Computed values

Formula & Symmetry & Method & Result \\
\hline
Ta2MoMn & Pmma & r2SCAN & plasma frequency 5.71 eV; rms Fermi velocity 5.55 ×10⁵ m/s; resistivity times mean free path 9.28 ×10⁻¹⁶ Ω m²; lowest plasma frequency 4.79 eV; highest plasma frequency 6.32 eV; resistivity times mean free path along best axis 7.89 ×10⁻¹⁶ Ω m² \\
Sr2Pt6Ge3 & P-62m & r2SCAN & plasma frequency 3.30 eV; rms Fermi velocity 4.35 ×10⁵ m/s; resistivity times mean free path 21.2 ×10⁻¹⁶ Ω m²; lowest plasma frequency 2.99 eV; highest plasma frequency 3.84 eV; resistivity times mean free path along best axis 15.6 ×10⁻¹⁶ Ω m² \\
hexagonal Y₂PdSb₂ & P6₃mc & r²SCAN+rVV10 & plasma frequency 0.86 eV; rms Fermi velocity 2.90 ×10⁵ m/s; resistivity times mean free path 256 ×10⁻¹⁶ Ω m²; lowest plasma frequency 0.78 eV; highest plasma frequency 0.90 eV; resistivity times mean free path along best axis 231 ×10⁻¹⁶ Ω m² \\
tetragonal Ag₂HfSn & P4/mmm & r2SCAN & plasma frequency 4.29 eV; rms Fermi velocity 6.10 ×10⁵ m/s; resistivity times mean free path 17.4 ×10⁻¹⁶ Ω m²; lowest plasma frequency 3.12 eV; highest plasma frequency 4.77 eV; resistivity times mean free path along best axis 14.4 ×10⁻¹⁶ Ω m² \\
orthorhombic Ag₄AuZn & Amm2 & r2SCAN & plasma frequency 7.67 eV; rms Fermi velocity 11.7 ×10⁵ m/s; resistivity times mean free path 10.4 ×10⁻¹⁶ Ω m²; lowest plasma frequency 7.14 eV; highest plasma frequency 8.17 eV; resistivity times mean free path along best axis 9.73 ×10⁻¹⁶ Ω m² \\
rhombohedral Zr₃Au₂Zn₇ & R3̄m & r2SCAN & plasma frequency 3.76 eV; rms Fermi velocity 4.21 ×10⁵ m/s; resistivity times mean free path 15.6 ×10⁻¹⁶ Ω m²; lowest plasma frequency 3.63 eV; highest plasma frequency 4.01 eV; resistivity times mean free path along best axis 13.8 ×10⁻¹⁶ Ω m² \\
selenospinel CuRh₂Se₄ & - & r2SCAN & plasma frequency 1.86 eV; rms Fermi velocity 1.79 ×10⁵ m/s; resistivity times mean free path 28.0 ×10⁻¹⁶ Ω m² \\
Sc5MgCo4 & P4/mmm & r2SCAN & plasma frequency 3.79 eV; rms Fermi velocity 5.13 ×10⁵ m/s; resistivity times mean free path 19.7 ×10⁻¹⁶ Ω m²; lowest plasma frequency 3.39 eV; highest plasma frequency 3.97 eV; resistivity times mean free path along best axis 16.7 ×10⁻¹⁶ Ω m² \\